[HSE06 ΔSCF on r2SCAN+rVV10 geometries] clean monoclinic HfO2(-111) slab, surface Hf atom (bonded to 6 O, and to Cl of the adsorbate; 0.9 Å below the adsorbate-free surface's top heavy atom; one of 2 alike) beside intact adsorbed SiCl4, coverage 0.76 per nm² (remark: its lab check passed, but had no case like this; its calibration, in a metal, may not carry over; at best metastable, as a reacted form is lower; less sure for a transition metal in a compound): Hf 4f7/2 binding energy (referenced to the vacuum level of the adsorbate-free surface, calibrated to one measured line) = 21.71 eV